DFT results

Task: estimate the r2SCAN result for tetragonal Sr$_{2}$ZrTiO$_{6}$(100) (I4/m, No. 87) (11.2 Å thin film).
Answer: ionization energy 6.35 eV

Q: What does PBE+D3(BJ) give for rhombohedral In$_{2}$PAs(11$\bar{2}$0) (R3m, No. 160) (4.3 Å thin film)?
A: The ionization energy is 5.09 eV.

Experimentally, TiO2 (anatase, I41/amd) has an ionisation energy of 7.3 eV (valence band maximum relative to vacuum).
Task: estimate the PBEsol result for anatase titanium dioxide(110) (6.7 Å thin film).
Answer: ionization energy 6.54 eV

Q: What does HSE06@PBE give for trigonal B$_{2}$NP(11$\bar{2}$0) (P3m1, No. 156) (8.7 Å thin film)?
A: The ionization energy is 5.08 eV.

Q: What does PBE+D3(BJ) give for an ultrathin sheet of rhombohedral InGaSeTe (R3m, No. 160) (thickness 1 layer) (remark: doubtful)?
A: The ionization energy is 4.89 eV.

Task: estimate the PBE0@PBE result for 2H-aluminum phosphide(11$\bar{2}$0) (15.5 Å thin film).
Answer: ionization energy 6.51 eV

Experiment gives InSb (F-43m) an ionisation energy of 4.77 eV (photothreshold).
Task: estimate the PBEsol result for wurtzite indium antimonide(11$\bar{2}$0) (4.6 Å thin film).
Answer: ionization energy 5.01 eV

Q: What does vdW-DF-C09 give for the (010) surface of In2GaAs3 (Cc) (6.3 Å film)?
A: The ionization energy is 4.99 eV.

Task: estimate the BLYP result for a sheet of W3Se5S (remark: doubtful).
Answer: ionization energy 4.84 eV

Task: estimate the PBE+D3(BJ) result for an ultrathin sheet of monoclinic MgCaCl$_{4}$ (P2/m, No. 10) (2L).
Answer: ionization energy 8.08 eV

Q: What does PBE give for a (110)-oriented film of indium arsenide (around 13 Å in thickness)?
A: The ionization energy is 4.81 eV.

Task: estimate the PBE result for an ultrathin sheet of BiSb$_{3}$Se$_{2}$Te$_{4}$.
Answer: ionization energy 5.03 eV

Q: What does AM05 give for wurtzite SiGe(10$\bar{1}$0) (P6$_{3}$mc, No. 186) (hydrogen-terminated film, 16.9 Å thick)?
A: The ionization energy is 4.15 eV.

Experimentally, KF (Fm-3m) has an ionisation energy of 10.44 eV (photoelectric threshold).
Task: estimate the PBE result for B1 potassium fluoride(001) (13.5 Å thin film).
Answer: ionization energy 5.96 eV

Task: estimate the PBEsol result for the (001) surface of BaCeO3 (Pnma) (12.4 Å film).
Answer: ionization energy 5.11 eV

Q: What does PW91 give for tetragonal potassium tetrafluoroaluminate(100) (I$\bar{4}$m2, No. 119) (11.0 Å thin film)?
A: The ionization energy is 8.78 eV.